The band of the O-H stretch of hydrogen-bonded OH bonded to Si (one mode per cell) at the reacting site after the step O-H* + HfCl4 → O-HfCl3* + HCl on OH/NH-terminated β-Si3N4(0001) (6.0 OH nm⁻², 6.0 NH nm⁻²) (cell area 1.5 nm²) was studied in r2SCAN+rVV10 (remark: not checked against measurements; the product may have lower forms), where its absolute IR intensity A per cell (E-field perpendicular to the surface) equals 0.6 km/mol. An ordered alloy formed by replacing 1 out of every 16 Ru atoms with Ge in Ru in P63/mmc, no. 194 (Ru15Ge (P-6m2), uncharged cell, stretched in the [0001] direction with all other strains free to relax) was studied in DFT (PBEsol), where its Cauchy stress at 1% tensile strain equals 4.98 GPa, its Cauchy stress at 2.5% tensile strain equals 11.9 GPa, its Cauchy stress at 5% tensile strain equals 21.8 GPa, its Cauchy stress at 7.5% tensile strain equals 29.8 GPa, its Cauchy stress at 10% tensile strain equals 35.0 GPa and its Cauchy stress at 11.2% tensile strain equals 35.8 GPa. Within harmonic transition-state theory on r2SCAN+rVV10//rev-vdW-DF2, Mo(NH2)(CO)5* → Mo(NH2)(CO)4* + CO* on the Mo/N-terminated β-Mo2N(001) surface (remark: the same calculation in rev-vdW-DF2 missed its lab check on barriers; only an estimate, as no saddle converged) is found to have a decadic logarithm of the forward rate coefficient in s⁻¹ at 200 °C of 12.0, a decadic logarithm of the forward rate coefficient in s⁻¹ at 300 °C of 12.1 and a decadic logarithm of the forward rate coefficient in s⁻¹ at 400 °C of 12.2. Within r2SCAN meta-GGA, Ca-doped, O-deficient tetragonal ZrO2 (P42/nmc) with Ca on 6.25% of cation sites and compensating vacancies on 3.12% of O sites (in-plane lattice fixed to the polar phase's (001) plane at 0% biaxial strain, most stable orientation of this phase, one Zr30Ca2O62 special quasirandom structure) (remark: the same calculation in r2SCAN+rVV10 missed its lab check; the tetragonal cell is distorted, and is tetragonal only on average) is found to have an orientationally averaged static dielectric constant, clamped cell of 33.1, a static ε33^S/ε0 (axis 3 along both the film normal and the fourfold axis) of 30.0, a smallest principal component of the clamped static dielectric tensor of 28.0, an intermediate principal static dielectric constant at constant strain of 31.7 and a largest principal static εr at constant strain of 39.7. Within DLPNO-CCSD(T)/CBS//B3LYP-D4 plus ωB97M-V/SMD solvation, NH2O⁻ attack on Si(OH)3-H in water leading to Si–H cleavage (1 M etchant, 3 more waters treated explicitly, associative channel) (remark: this method missed its lab check; the change with temperature is unreliable) is found to have a log10(k_Eyring/s⁻¹) per bond at 80 °C with 1 mol/L etchant of 1.8. The band of the antisymmetric N-H stretch of weakly hydrogen-bonded NH2 bonded to Hf and Si (one mode per cell) at the reacting site after the step N-H* + HfCl4 → N-HfCl3* + HCl on NH2-terminated α-cristobalite SiO2(101) (4.9 NH2/nm²) (cell area 1.6 nm²) was studied in rev-vdW-DF2 (remark: one of several forms of this termination; the product may have lower forms), where its avg. bond length (stretching bonds) equals 1.029 Å. Within r2SCAN with semicore states, an O atom (bonded to 1 In and 2 Ga at 1.81 to 2.10 Å) in amorphous In-Ga oxide (In:Ga = 1:1) (defect-free, quenched sample 6) (remark: such values missed their lab check; a learned potential made the glass) is found to have a NQCC C_Q for ¹⁷O of 5.14 MHz. Fe adatom/4H-SiC(0001):H (one H on each outermost Si) was studied in transition-state theory on HSE06//r2SCAN+rVV10 with r2SCAN+rVV10's prefactor (remark: the same calculation in r2SCAN+rVV10 missed its lab check on barriers), where its jump rate per path along the easiest diffusion direction at 25 °C equals 150 s⁻¹, its jump rate per path along the easiest diffusion direction at 100 °C equals 22000 s⁻¹, its jump rate per path along the easiest diffusion direction at 250 °C equals 6.2e+06 s⁻¹ and its jump rate per path along the easiest diffusion direction at 400 °C equals 1.4e+08 s⁻¹. Within r2SCAN+rVV10, polar orthorhombic (Pca21) Hf0.5Zr0.5O2 with Mg on 3.12% of the cation sites and Ta on 6.25% of the cation sites (fully relaxed, one Zr15Hf14Ta2MgO64 SQS, uniform shift-across (SA) switching path through Pbcm, O passing through the cation planes) is found to have a mean anion shift relative to the cation sublattice of 0.699 Å and a path-averaged dynamical charge of the anion of -2.02 e. The nearest metal to an H on metal at interstitial H (charge -1) in amorphous InGaZnO4 (cooled at 3 K/ps) was studied in r2SCAN meta-GGA (remark: such values missed their lab check, which had only other elements; a learned potential made the glass; most sites include a lasting rearrangement of the glass; most sites probably have a lower form), where its mean magnitude of the ¹¹⁵In quadrupolar coupling constant C_Q over 8 sites where that atom is In equals 293 MHz, its lower end of the range of ¹¹⁵In C_Q magnitudes at 8 indium sites equals 102 MHz, its upper end of the range of ¹¹⁵In C_Q magnitudes at 8 indium sites equals 470 MHz, its 1σ scatter of absolute ¹¹⁵In C_Q values over 8 sites occupied by In equals 128 MHz, its mean absolute value of C_Q(In-115) over the 3 sites bonded to 4 O plus 1 H equals 273 MHz and its mean absolute value of C_Q(In-115) over the 4 sites bonded to 5 O plus 1 H equals 263 MHz. A defect pair of the nitrogen self-interstitial and an arsenic atom occupying a nitrogen lattice site (N_i–As_N) in alpha-GaN (N↑ − N↓ equivalent to 0 μB at q = +1 and 1 μB at q = 0, higher-lying local minimum at q = +1) was studied in DD-r2SCAN (remark: the pair isn't bound at some charges; such values missed their lab check), where its vertical optical emission energy, conduction band to defect, charge +1 before capture equals 1.58 eV, its Franck-Condon photoionization energy for electron release from charge 0 equals 2.54 eV, its photon energy of vertical emission on hole capture at charge 0, if radiative equals 1.15 eV and its vertical valence-band-to-defect transition energy, initial charge +1 equals 2.11 eV. the abstraction reaction RhCl(CO)2 + GeH3 → Rh(CO)2 + GeH3Cl in the gas phase was studied in transition-state theory with Eckart tunneling on ωB97M-V//ωB97X-D3(BJ) (remark: not checked against measurements; in ωB97M-V at 300 °C it's limited by collisions, so only an upper bound; overstated, as the saddle lies below the reactants), where its log10 per-collision reaction probability (HPL, 100 °C) equals 0.0, its log10 per-collision reaction probability (HPL, 200 °C) equals 0.0, its log10 per-collision reaction probability (HPL, 300 °C) equals 0.0 and its log10 per-collision reaction probability (HPL, 400 °C) equals 0.0. Within B3LYP-D4/C-PCM, the second intermediate in the aqueous cleavage of the Si-O bond of Si(OSiH3)3-OH (a cluster model of SiO2) by HO2⁻ (keeping its O-O bond) (3 further explicit waters, etchant at 1 mol/L, associative path; at this point: adduct) is found to have a d(Si–O) for the bond to the leaving group of 1.921 Å. Within r2SCAN meta-GGA, Pd on Ta's site in TaN in P-6m2 (rich limits set by the pure elements or spontaneous vacancies, ignoring other compounds) (remark: not checked against measurements) is found to have a solution energy of Pd under Ta-rich conditions, relative to bulk Pd of 4.18 eV and a solution energy of Pd under N-rich conditions, relative to bulk Pd of 1.52 eV. A freestanding nanowire (growth direction [110], diameter 0.99 nm) of Ni in Fm-3m, no. 225 (18 atoms in one repeat length) was studied in RPBE on rescaled PBEsol geometries, where its electronic density of states at the Fermi energy, N(EF) equals 1.89 states/(eV atom). Within DD-PBE0 on HSE06 geometries, a defect pair of a zirconium atom occupying a hafnium lattice site and a tantalum atom occupying a hafnium lattice site (ZrHf–TaHf) in o-HfO2 in Pca21, no. 29 (charge -1, spin 1, about C1 symmetry, nucleus: Ta with 7 O at 2.12 to 2.30 Å, part of the defect and with the most spin) (remark: the electron may be partly the host's own) is found to have a local spin population from Voronoi analysis of 1.282 electrons. Within r2SCAN on r2SCAN+rVV10 geometries, a Ta atom (in C8H24N4Ta; bonded to 4 N, and to N of the surface) of reacted Ta(NMe2)5 (split into C8H24N4Ta (on Al and N) and C2H6N (on Al)) on clean AlN(10-10) (at a coverage of 0.59/nm²) (remark: other products may be lower; less sure, as electrons probably drifted into a level that the hole pulls down) is found to have a final-state Bader charge of Ta, including the core-hole charge of 2.20 e and a Bader electrons gained by the adsorbate upon core-hole creation (overestimates the charge transfer) of 0.57. one Zr atom on free-standing monolayer InSe with one Se vacancy in the upper face (where it lands from above, in a periodic sheet of 63 atoms) was studied in HSE06+rVV10 on r2SCAN+rVV10 geometries, where its top filled electronic level, measured from the vacuum level on the side where the atom sits equals -5.40 eV and its ε_LUMO relative to E_vac on the atom's side equals -3.87 eV. A Zn atom (bonded to 4 O; 3.03 Å from the defect) at an O vacancy (charge +2; the missing O was bonded to 4 Zn; nearest metals Zn at 2.5 Å, Zn at 2.6 Å, Zn at 2.6 Å, Zn at 2.9 Å and Zn at 3.0 Å) in amorphous In-Ga-Zn oxide (In:Ga:Zn = 5:1:6) was studied in r2SCAN meta-GGA (remark: not checked against measurements; a learned potential made the glass; without the cell's charged background, about 0.2 eV higher per unit of positive charge; with the core hole its sign may differ), where its initial-state ΔBE(Zn 1s) vs. the Zn mean in the defect-free film equals 0.16 eV and its initial-state chemical shift of the Zn 1s XPS binding energy from the same atom's defect-free value equals 0.33 eV. Within r2SCAN meta-GGA, the Cu_Si substitutional defect at the (011) twin boundary of MnP-type NiSi (segregant areal density 1.51 nm^-2) (remark: the solute's site lies off the boundary plane) is found to have a shortest copper-nickel distance of 2.33 Å, a shortest copper-silicon distance of 2.49 Å, a Bader-analysis charge state of the copper solute (negative = electrons gained) of 0.04 e and an extra boundary-normal displacement of the grains compared with the clean boundary (positive = expansion) of -0.05 Å. A vanadium atom occupying an aluminum lattice site in In3AlAs4 in P-43m, no. 215 (ordered structure, atoms exchanged with the bulk elements) was studied in rev-vdW-DF2 with HSE06 band edges (remark: not checked against measurements), where its formation energy (EF = Eg/2) equals 1.51 eV and its ground-state defect charge for EF − EV = Eg/2 equals 0.00 e. Within HSE06+D3(BJ), a •O=Al2 center near the interface of a-Al2O3 with single-layer MoS2 (at a depth of 1.3 Å in amorphous Al2O3 from interface 1) (remark: one site in one model; shallow levels aren't counted; the defect moves or rebonds away from this site; includes a wider rearrangement of the stack; its depth differs with its charge) is found to have a ground-state charge for an electron chemical potential at the VBM of monolayer MoS2 of 1 e and a net charge of the most stable defect state when the Fermi level is aligned with the CBM of the MoS2 monolayer of -1 e. Within rev-vdW-DF2, SiH4* dissociation to SiH3* + H* on the (111) face of Si-terminated CoSi2 carrying 1.8 PF3 per nm² (surface cell area 1.12 nm²) (remark: this method missed its lab check on clean surfaces' barriers) is found to have an activation energy (Ea) relative to the adsorbed reactant state of 0.54 eV, an activation barrier for the back reaction starting from separately adsorbed products of 1.39 eV and an Ea,app (from the gas-phase reactant) of 0.29 eV. Within harmonic transition-state theory on RPBE//rev-vdW-DF2, the reaction Zr(N(CH3)2)3(Cp)* → Zr(cyclo[CCHCHCHCH])(N(CH3)2)3* + H* on Si-terminated ZrSi2(021) (axes c < a < b) is found to have a log10 of the site-normalized backward rate constant in s⁻¹ at unit coverages, 300 °C of 0.6 and a log10 γ at 300 °C, γ = reaction probability per gas-surface collision of -23.0.